Simulation summary

the aqueous cleavage of the In-O bond of In(OH)F(H2O)-OIn(OH)2(H2O) (a cluster model of In2O3) by HF, 3 further explicit waters, etchant at 1 mol/L, a path on which the metal first binds the new group / ωB97M-V/C-PCM//B3LYP-D4 (remark: this method missed its lab check; includes the metal's uptake of water; the metal may hold too few waters; forms with a further bridge, which can be much lower, were left out) / relative Gibbs energy of the pre-reactive complex (25 °C, separated reactants as zero) -74.6 kJ mol⁻¹ / activation free energy from the separated reactants to the first transition state (In–F bond formation) at 25 °C -64.4 kJ mol⁻¹ / Gibbs free energy of the intermediate (bond intact, new non-water ligand on the metal) relative to the separated reactants at 25 °C -122.8 kJ mol⁻¹ / Gibbs energy at 25 °C of the second transition state, where the indium–oxygen bond breaks, referenced to infinitely separated reactants -74.2 kJ mol⁻¹ / ΔG(separated reactants → product complex) at 25 °C -71.5 kJ mol⁻¹
ethylenediamine-assisted hydrolysis of the Si–Si bond in the silicon cluster model Si(OH)₃-SiH₃ in aqueous solution, with 3 extra explicit water molecules and 1 M etchant, via an associative route / ωB97M-V/C-PCM//B3LYP-D4 (remark: this method missed its lab check) / relative Gibbs energy of the pre-reactive complex (25 °C, separated reactants as zero) -0.6 kJ mol⁻¹ / free energy of TS1 with respect to the isolated reactants at 25 °C (Si–O formation with 2 H transfers) 44.0 kJ mol⁻¹ / free energy of intermediate 1 (adduct) at 25 °C with respect to the separated reactants 32.4 kJ mol⁻¹ / free energy of the Si–Si cleavage transition state TS2 at 25 °C relative to the reactants at infinite separation 35.5 kJ mol⁻¹ / free energy of intermediate 2, with the bond cleaved and a new group on the centre, relative to the isolated reactants at 25 °C -3.4 kJ mol⁻¹ / relative Gibbs energy of IM3 at 25 °C (bond broken, new group bound to the center, separated reactants = 0) 2.1 kJ mol⁻¹
aqueous cleavage of the Si-Ge bond of Si(OSiH3)3-GeH3 (a cluster model of SiGe under its native oxide) by water, in neat water with 3 additional explicit waters, associative route / LC-ωPBE-D3(BJ)/SMD//B3LYP-D4 (remark: this method missed its lab check) / relative Gibbs energy of the pre-reactive complex (25 °C, separated reactants as zero) 26.4 kJ mol⁻¹ / activation free energy from the separated reactants to the first transition state (Si–O bond formation) at 25 °C 51.9 kJ mol⁻¹ / free energy of intermediate 1 (adduct) at 25 °C with respect to the separated reactants 49.7 kJ mol⁻¹ / ΔG(TS2, Si–Ge cleavage + H transfer) vs. separated reactants at 25 °C 105.6 kJ mol⁻¹ / free energy of intermediate 2, with the bond cleaved and a new group on the centre, relative to the isolated reactants at 25 °C 70.9 kJ mol⁻¹ / ΔG(separated reactants → product complex) at 25 °C -81.9 kJ mol⁻¹
HF attack on an Y(OH)₂(H₂O)-OY(OH)₂(H₂O) cluster representing Y₂O₃ with Y–O bond rupture in aqueous medium, 3 additional explicit water molecules, 1 M etchant, pathway in which the metal first binds the incoming group / ωB97M-V/C-PCM//B3LYP-D4 (remark: this method missed its lab check; includes the metal's uptake of water; the metal may hold too few waters; forms with a further bridge, which can be much lower, were left out) / relative Gibbs energy of the pre-reactive complex (25 °C, separated reactants as zero) -145.7 kJ mol⁻¹ / activation free energy from the separated reactants to the first transition state (Y–F bond formation) at 25 °C -126.0 kJ mol⁻¹ / Gibbs free energy of the intermediate (bond intact, new non-water ligand on the metal) relative to the separated reactants at 25 °C -170.9 kJ mol⁻¹ / Gibbs energy at 25 °C of the second transition state, where the yttrium–oxygen bond breaks, referenced to infinitely separated reactants -119.3 kJ mol⁻¹ / ΔG(separated reactants → product complex) at 25 °C -104.2 kJ mol⁻¹
the aqueous cleavage of the Si-O bond of Si(OH)2-O in the ring Si(OH)2O(SiH2O)3 (a cluster model of SiO2) by F⁻, 3 further explicit waters, etchant at 1 mol/L, associative path / ωB97M-V/SMD//B3LYP-D4 (remark: this method missed its lab check) / relative Gibbs energy of the pre-reactive complex (25 °C, separated reactants as zero) 16.2 kJ mol⁻¹ / activation free energy from the separated reactants to the first transition state (Si–F bond formation) at 25 °C 27.2 kJ mol⁻¹ / G(adduct intermediate) − G(separated reactants) at 25 °C 24.5 kJ mol⁻¹ / Gibbs energy at 25 °C of the second transition state, where the silicon–oxygen bond breaks, referenced to infinitely separated reactants 57.9 kJ mol⁻¹ / ΔG(separated reactants → product complex) at 25 °C 31.5 kJ mol⁻¹
the aqueous oxidation of the Si-Ge bond of SiH2(OH)-Ge(SiH3)3 (a cluster model of SiGe) by HO2⁻, 3 further explicit waters, etchant at 1 mol/L, multistep oxidation / LC-ωPBE-D3(BJ)/SMD//B3LYP-D4 (remark: this method missed its lab check) / relative Gibbs energy of the pre-reactive complex (25 °C, separated reactants as zero) -8.0 kJ mol⁻¹ / activation free energy from the separated reactants to the first transition state (Si–O bond formation) at 25 °C 27.7 kJ mol⁻¹ / G(adduct intermediate) − G(separated reactants) at 25 °C 3.8 kJ mol⁻¹ / ΔG(isolated reactants → TS2) at 25 °C (Ge-O formation, Si-Ge and O-O cleavage and H transfer in TS2) 37.2 kJ mol⁻¹ / ΔG(separated reactants → product complex) at 25 °C -433.2 kJ mol⁻¹
the aqueous cleavage of the Ge-Si bond of GeH(GeH3)(SiH3)-SiH3 (a cluster model of SiGe) by F⁻, 3 further explicit waters, etchant at 1 mol/L, direct path with no adduct / r2SCAN-D4/SMD//B3LYP-D4 (remark: this method missed its lab check) / relative Gibbs energy of the pre-reactive complex (25 °C, separated reactants as zero) 33.9 kJ mol⁻¹ / Gibbs energy of the first intermediate relative to the separated reactants (with the bond broken and a new group on the center, 25 °C) 171.8 kJ/mol / free energy of intermediate 2, with the bond cleaved and a new group on the centre, relative to the isolated reactants at 25 °C 174.6 kJ mol⁻¹ / free energy of the H-transfer transition state TS3 relative to the isolated reactants at 25 °C 169.6 kJ mol⁻¹ / ΔG(separated reactants → product complex) at 25 °C 68.5 kJ mol⁻¹
NH₃ attack on a Si(OSiH₃)₃-OH cluster representing SiO₂ with Si–O bond rupture in aqueous medium, with 3 extra explicit water molecules and 1 M etchant, via an associative route / ωB97M-V/SMD//B3LYP-D4 (remark: this method missed its lab check) / relative Gibbs energy of the pre-reactive complex (25 °C, separated reactants as zero) 14.8 kJ mol⁻¹ / activation free energy from the separated reactants to the first transition state (Si–N bond formation) at 25 °C 54.4 kJ mol⁻¹ / free energy of intermediate 1 (adduct) at 25 °C with respect to the separated reactants 44.8 kJ mol⁻¹ / ΔG‡(TS2) with respect to the separated reactants for Si–O bond formation at 25 °C 80.6 kJ mol⁻¹ / ΔG(separated reactants → adduct Int2) at 25 °C 76.3 kJ mol⁻¹ / free energy of the third transition state (3 hydrogen transfers) relative to the isolated reactants at 25 °C 102.5 kJ mol⁻¹
aqueous cleavage of the Si-Si bond of SiH-Si under the dimer of a nine-atom cage cut from Si(100) and capped with H (a cluster model of silicon) by HF, direct reaction in 1 M etchant without forming an adduct, 3 extra explicit solvent waters / PBE0-D3(BJ)/SMD//B3LYP-D4 (remark: this method missed its lab check) / relative Gibbs energy of the pre-reactive complex (25 °C, separated reactants as zero) 25.6 kJ mol⁻¹ / relative Gibbs energy ΔG of the intermediate (bond cleaved, incoming group bound to the central atom, 25 °C, separated reactants as zero) 115.1 kJ mol⁻¹ / ΔG(separated reactants → TS2) at 25 °C with 2 H transfers in TS2 114.9 kJ mol⁻¹ / ΔG(separated reactants → product complex) at 25 °C -7.4 kJ mol⁻¹
hydrolytic Si–O cleavage facilitated by aqueous F⁻ in a Si(OSiH₃)₂F-OSiH₃ cluster representing SiO₂, with 3 extra explicit water molecules and 1 M etchant, via an associative route / PBE0-D3(BJ)/SMD//B3LYP-D4 (remark: this method missed its lab check) / relative Gibbs energy of the pre-reactive complex (25 °C, separated reactants as zero) 27.2 kJ mol⁻¹ / activation free energy from the separated reactants to the first transition state (Si–O bond formation) at 25 °C 53.2 kJ mol⁻¹ / free energy of intermediate 1 (adduct) at 25 °C with respect to the separated reactants 39.7 kJ mol⁻¹ / ΔG(separated reactants → TS2) at 25 °C with 2 H transfers in TS2 45.9 kJ mol⁻¹ / ΔG(separated reactants → adduct Int2) at 25 °C 37.4 kJ mol⁻¹ / ΔG‡ for Si-O cleavage with H transfer via TS3 measured from the separated reactants at 25 °C 48.4 kJ mol⁻¹
the aqueous cleavage of the Si-H bond of Si(GeH3)2F-H (a cluster model of SiGe) by F⁻, 3 further explicit waters, etchant at 1 mol/L, associative path / PBE0-D3(BJ)/SMD//B3LYP-D4 (remark: this method missed its lab check) / relative Gibbs energy of the pre-reactive complex (25 °C, separated reactants as zero) 33.1 kJ mol⁻¹ / G(adduct intermediate) − G(separated reactants) at 25 °C 9.4 kJ mol⁻¹ / Gibbs free energy ΔG at 25 °C of the second transition state, in which the Si–H bond breaks and hydrogen is transferred, referenced to infinitely separated reactants 91.0 kJ mol⁻¹ / ΔG(separated reactants → product complex) at 25 °C -58.5 kJ mol⁻¹
Ge–Ge bond rupture on H₂F₃⁻ attack in aqueous medium (germanium represented by the cluster Ge(GeH₃)(OH)₂–GeH₃), with 3 extra explicit water molecules and 1 M etchant, via an associative route / ωB97M-V/SMD//B3LYP-D4 (remark: this method missed its lab check) / relative Gibbs energy of the pre-reactive complex (25 °C, separated reactants as zero) 34.2 kJ mol⁻¹ / activation free energy from the separated reactants to the first transition state (Ge–F bond formation) at 25 °C 52.6 kJ mol⁻¹ / free energy of intermediate 1 (adduct) at 25 °C with respect to the separated reactants 40.9 kJ mol⁻¹ / free energy of the Ge–Ge cleavage transition state TS2 at 25 °C relative to the reactants at infinite separation 116.7 kJ mol⁻¹ / free energy of intermediate 2, with the bond cleaved and a new group on the centre, relative to the isolated reactants at 25 °C 110.7 kJ mol⁻¹ / free energy of the third transition state (2 hydrogen transfers) relative to the isolated reactants at 25 °C 118.8 kJ mol⁻¹
the aqueous cleavage of the Sn-N bond of Sn(OH)3-NHSn(OH)3 (a cluster model of the oxidised surface of a nitride of Sn) by HF2⁻, 3 further explicit waters, etchant at 1 mol/L, a path on which the metal first binds the new group / LC-ωPBE-D3(BJ)/SMD//B3LYP-D4 (remark: this method missed its lab check; includes the metal's uptake of water; the metal may hold too few waters; forms with a further bridge, which can be much lower, were left out) / relative Gibbs energy of the pre-reactive complex (25 °C, separated reactants as zero) -97.6 kJ mol⁻¹ / Gibbs free energy of the first transition state (Sn-F bond formation and H transfer) relative to the separated reactants at 25 °C -78.7 kJ mol⁻¹ / Gibbs free energy of the first intermediate (bond intact, new non-water ligand on the metal) relative to the separated reactants at 25 °C -127.5 kJ mol⁻¹ / ΔG(separated reactants → TS2) for Sn–F bond formation with transfer of H at 25 °C -68.8 kJ mol⁻¹ / ΔG(separated reactants → Int2) at 25 °C, with the bond still intact and a new ligand other than water on the metal -126.3 kJ mol⁻¹ / relative Gibbs energy of TS3 (Sn-N scission, 25 °C, separated reactants = 0) -66.9 kJ mol⁻¹
Sn-O cleavage reaction in the wet etch of Sn silicate by aqueous OH⁻ (model cluster Sn(OH)₃-OSi(OH)₃), with 3 extra water molecules treated explicitly, 1 mol L⁻¹ etchant, via hydrolysis / PBE0-D3(BJ)/SMD//B3LYP-D4 (remark: this method missed its lab check; includes the metal's uptake of water; the metal may hold too few waters; forms with a further bridge, which can be much lower, were left out) / relative Gibbs energy of the pre-reactive complex (25 °C, separated reactants as zero) -89.1 kJ mol⁻¹ / ΔG(separated reactants → product complex) at 25 °C -77.9 kJ mol⁻¹
the aqueous cleavage of the Ge-O bond of Ge(GeH3)3-OH (a cluster model of germanium) by H2O2 (keeping its O-O bond), 3 further explicit waters, etchant at 1 mol/L, associative path / PBE0-D3(BJ)/SMD//B3LYP-D4 (remark: this method missed its lab check) / relative Gibbs energy of the pre-reactive complex (25 °C, separated reactants as zero) 14.9 kJ mol⁻¹ / free energy of TS1 with respect to the isolated reactants at 25 °C (Ge–O formation with 2 H transfers) 101.4 kJ mol⁻¹ / G(adduct intermediate) − G(separated reactants) at 25 °C 98.5 kJ mol⁻¹ / free energy at 25 °C of the transition state TS2 for Ge–O cleavage with 2-fold H transfer relative to the reactants at infinite separation 99.4 kJ mol⁻¹ / ΔG(separated reactants → product complex) at 25 °C 14.4 kJ mol⁻¹
Si–O bond cleavage in Si(OSiH₃)F₂-OSiH₃ (a cluster model of SiO₂) by HF₂⁻ in aqueous solution, with 3 extra explicit water molecules and 1 M etchant, via an associative route / LC-ωPBE-D3(BJ)/SMD//B3LYP-D4 (remark: this method missed its lab check) / relative Gibbs energy of the pre-reactive complex (25 °C, separated reactants as zero) 30.5 kJ mol⁻¹ / free energy of intermediate 1 (adduct) at 25 °C with respect to the separated reactants 9.1 kJ mol⁻¹ / relative Gibbs energy of TS2 at 25 °C (forming Si–F bond, 3 H transfers, separated reactants = 0) 33.8 kJ mol⁻¹ / ΔG(separated reactants → adduct Int2) at 25 °C 4.2 kJ mol⁻¹ / Gibbs free energy of the third intermediate (adduct) relative to the separated reactants at 25 °C 5.1 kJ mol⁻¹ / relative Gibbs energy of TS3 (Si-O scission, 25 °C, separated reactants = 0) 18.6 kJ mol⁻¹
aqueous cleavage of the Si-O bond of SiF3-OSiH3 (a cluster model of SiO2) by water (helped by NH4⁺), with 3 extra explicit water molecules and 1 M etchant, via an associative route / PBE0-D3(BJ)/SMD//B3LYP-D4 (remark: this method missed its lab check) / relative Gibbs energy of the pre-reactive complex (25 °C, separated reactants as zero) 32.2 kJ mol⁻¹ / activation free energy from the separated reactants to the first transition state (Si–O bond formation) at 25 °C 40.3 kJ mol⁻¹ / free energy of intermediate 1 (adduct) at 25 °C with respect to the separated reactants 15.7 kJ mol⁻¹ / Gibbs free energy of the second transition state (H transfer) relative to the separated reactants at 25 °C 18.2 kJ mol⁻¹ / ΔG(separated reactants → adduct Int2) at 25 °C 17.5 kJ mol⁻¹ / free energy of the H-transfer transition state TS3 relative to the isolated reactants at 25 °C 40.8 kJ mol⁻¹
HF attack on a Ga(OH)F(H₂O)-OGa(OH)₂(H₂O) cluster representing Ga₂O₃ with Ga–O bond rupture in aqueous medium, 3 additional explicit water molecules, 1 M etchant, pathway in which the metal first binds the incoming group / LC-ωPBE-D3(BJ)/SMD//B3LYP-D4 (remark: this method missed its lab check; includes the metal's uptake of water; the metal may hold too few waters; forms with a further bridge, which can be much lower, were left out) / relative Gibbs energy of the pre-reactive complex (25 °C, separated reactants as zero) 0.4 kJ mol⁻¹ / free energy of TS1 with respect to the isolated reactants at 25 °C (Ga–F formation with 2 H transfers) 19.7 kJ mol⁻¹ / Gibbs free energy of the intermediate (bond intact, new non-water ligand on the metal) relative to the separated reactants at 25 °C -30.6 kJ mol⁻¹ / Gibbs energy at 25 °C of the second transition state, where the gallium–oxygen bond breaks, referenced to infinitely separated reactants 7.2 kJ mol⁻¹ / ΔG(separated reactants → product complex) at 25 °C -13.0 kJ mol⁻¹
aqueous oxidation of the Si-Si bond of Si(SiH3)(PH2)(OH)-SiH3 (a cluster model of silicon with phosphorus) by HO2⁻, multistep oxidation in 1 M etchant with 3 extra explicit solvent waters / PBE0-D3(BJ)/SMD//B3LYP-D4 (remark: this method missed its lab check) / relative Gibbs energy of the pre-reactive complex (25 °C, separated reactants as zero) -20.9 kJ mol⁻¹ / activation free energy from the separated reactants to the first transition state (Si–O bond formation) at 25 °C 22.9 kJ mol⁻¹ / G(adduct intermediate) − G(separated reactants) at 25 °C 1.9 kJ mol⁻¹ / free energy of the second transition state (Si–O bond forming, Si–Si and O–O bonds breaking, hydrogen transfer) with respect to the isolated reactants at 25 °C 15.1 kJ mol⁻¹ / ΔG(separated reactants → product complex) at 25 °C -518.2 kJ mol⁻¹
the aqueous cleavage of the Si-H bond of SiH(SiH3)2-H (a cluster model of silicon) by NH3, 3 further explicit waters, etchant at 1 mol/L, direct path with no adduct / LC-ωPBE-D3(BJ)/SMD//B3LYP-D4 (remark: this method missed its lab check) / relative Gibbs energy of the pre-reactive complex (25 °C, separated reactants as zero) 27.5 kJ mol⁻¹ / relative Gibbs energy ΔG of the intermediate (bond cleaved, incoming group bound to the central atom, 25 °C, separated reactants as zero) 152.6 kJ mol⁻¹ / ΔG(separated reactants → product complex) at 25 °C 18.2 kJ mol⁻¹
the aqueous cleavage of the Al-N bond of [Al(OH)3-NH2]⁻ (a cluster model of AlN in an alkali) by acid hydrolysis with H3O⁺, 3 further explicit waters, etchant at 1 mol/L, hydrolysis / LC-ωPBE-D3(BJ)/SMD//B3LYP-D4 (remark: this method missed its lab check; includes the metal's uptake of water; the metal may hold too few waters) / relative Gibbs energy of the pre-reactive complex (25 °C, separated reactants as zero) -104.7 kJ mol⁻¹ / Gibbs energy of activation Δ‡G from separated reactants (aluminum–nitrogen bond cleavage, T = 25 °C) -73.6 kJ mol⁻¹ / ΔG(separated reactants → product complex) at 25 °C -119.4 kJ mol⁻¹
Al–N bond cleavage in Al(OH)₂(H₂O)-NHAl(OH)₂(H₂O) (a cluster model of AlN) by HF₂⁻ in aqueous solution, 3 additional explicit water molecules, 1 M etchant, pathway in which the metal first binds the incoming group / LC-ωPBE-D3(BJ)/SMD//B3LYP-D4 (remark: this method missed its lab check; includes the metal's uptake of water; the metal may hold too few waters; forms with a further bridge, which can be much lower, were left out) / relative Gibbs energy of the pre-reactive complex (25 °C, separated reactants as zero) -0.5 kJ mol⁻¹ / activation free energy from the separated reactants to the first transition state (Al–F bond formation) at 25 °C 32.1 kJ mol⁻¹ / Gibbs free energy of the first intermediate (bond intact, new non-water ligand on the metal) relative to the separated reactants at 25 °C -27.5 kJ mol⁻¹ / ΔG‡(TS2) with respect to the separated reactants for Al–F bond formation at 25 °C 15.8 kJ mol⁻¹ / ΔG(separated reactants → Int2) at 25 °C, with the bond still intact and a new ligand other than water on the metal -53.2 kJ mol⁻¹ / relative Gibbs energy of TS3 (Al-N scission, 25 °C, separated reactants = 0) -7.2 kJ mol⁻¹
HF attack on a SiH(GeH₃)(SiH₃)-GeH₃ cluster representing SiGe with Si–Ge bond rupture in aqueous medium, with 3 extra explicit water molecules and 1 M etchant, via an associative route / r2SCAN-D4/SMD//B3LYP-D4 (remark: this method missed its lab check) / relative Gibbs energy of the pre-reactive complex (25 °C, separated reactants as zero) 28.2 kJ mol⁻¹ / free energy of intermediate 1 (adduct) at 25 °C with respect to the separated reactants 78.7 kJ mol⁻¹ / Gibbs energy at 25 °C of the second transition state, where the silicon–germanium bond breaks, referenced to infinitely separated reactants 107.7 kJ mol⁻¹ / free energy of intermediate 2, with the bond cleaved and a new group on the centre, relative to the isolated reactants at 25 °C 100.4 kJ mol⁻¹ / ΔG(separated reactants → product complex) at 25 °C -8.6 kJ mol⁻¹
the aqueous cleavage of the Al-N bond of [Al(OH)3-NH2]⁻ (a cluster model of AlN in an alkali) by OH⁻, 3 further explicit waters, etchant at 1 mol/L, hydrolysis / ωB97M-V/C-PCM//B3LYP-D4 (remark: this method missed its lab check; continuum solvation is poor at so high a charge; includes the metal's uptake of water; the metal may hold too few waters) / relative Gibbs energy of the pre-reactive complex (25 °C, separated reactants as zero) -0.1 kJ mol⁻¹ / Gibbs energy of activation Δ‡G from separated reactants (aluminum–nitrogen bond cleavage, T = 25 °C) 3.4 kJ mol⁻¹ / ΔG(separated reactants → product complex) at 25 °C -22.6 kJ mol⁻¹